First-principles data

formula & symmetry & system & theory & calculated bandgap [eV] \\
\hline
Au$_2$CuSbSe$_4$ & I$\bar{4}$2m & pressurized to 2 GPa & DFT-HSE06 & 0.00 \\